melt-quenched amorphous InGaZnO4 (quench rate 3 K/ps), O atom (bonded to 2 In and 2 Zn at 1.91 to 2.26 Å), defect-free, quenched sample 8
functional: DFT (r2SCAN)
remark: such values missed their lab check; a learned potential made the glass
¹⁷O C_Q: -1.79 MHz
η_Q: 0.38